{"formula": "CdZnGa4S8", "sg": "P-4", "xc": "r²SCAN", "nearest-neighbour bond length d(Ga–S) [Å]": 2.28, "nearest-neighbour bond length d(Zn–S) [Å]": 2.37, "nearest-neighbour bond length d(Cd–S) [Å]": 2.51}
{"formula": "Sr2NiRhO6", "sg": "Fm-3m", "xc": "r2SCAN+U", "nearest-neighbour bond length d(Rh–O) [Å]": 1.92, "nearest-neighbour bond length d(Ni–O) [Å]": 2.00, "nearest-neighbour bond length d(Sr–O) [Å]": 2.77}
{"formula": "V2CoPd6", "sg": "Fmmm", "xc": "r²SCAN", "nearest-neighbour bond length d(V–Pd) [Å]": 2.59, "nearest-neighbour bond length d(Co–Pd) [Å]": 2.64}
{"formula": "V5PdPt4", "sg": "P4/mmm", "xc": "r²SCAN", "distance between nearest palladium atoms [Å]": 2.71, "distance between nearest platinum atoms [Å]": 2.71, "distance between nearest vanadium atoms [Å]": 2.71}
{"formula": "NaRe2O2F6", "sg": "C2/m", "xc": "r²SCAN", "nearest-neighbour bond length d(Re–O) [Å]": 1.85, "nearest-neighbour bond length d(Re–F) [Å]": 1.90, "nearest-neighbour bond length d(Na–F) [Å]": 2.22}
{"formula": "Tl2BeI4", "sg": "P21", "xc": "r2SCAN+rVV10", "nearest-neighbour bond length d(Be–I) [Å]": 2.41, "nearest-neighbour bond length d(Tl–I) [Å]": 3.40}
{"formula": "Ac3O4At", "sg": "P4/mmm", "xc": "r²SCAN", "nearest-neighbour bond length d(Ac–O) [Å]": 2.39, "nearest-neighbour bond length d(Ac–At) [Å]": 3.96}
{"formula": "NbW3Mo6", "sg": "P21/m", "xc": "r²SCAN", "distance between nearest molybdenum atoms [Å]": 2.70, "nearest-neighbour bond length d(W–Mo) [Å]": 2.70, "nearest-neighbour bond length d(Nb–Mo) [Å]": 2.76}
{"formula": "Pd2CuAl", "sg": "Fm-3m", "xc": "r²SCAN", "nearest-neighbour bond length d(Pd–Al) [Å]": 2.60, "nearest-neighbour bond length d(Pd–Cu) [Å]": 2.60}
{"formula": "In5S7", "sg": "C2/m", "xc": "r²SCAN", "nearest-neighbour bond length d(In–S) [Å]": 2.48}
{"formula": "Fe2TeSe", "sg": "P4mm", "xc": "r2SCAN+rVV10", "nearest-neighbour bond length d(Fe–Se) [Å]": 2.43, "nearest-neighbour bond length d(Fe–Te) [Å]": 2.65}
{"formula": "Ba2Ti3Se8", "sg": "C2/m", "xc": "r2SCAN+rVV10", "nearest-neighbour bond length d(Ti–Se) [Å]": 2.49, "nearest-neighbour bond length d(Ba–Se) [Å]": 3.16}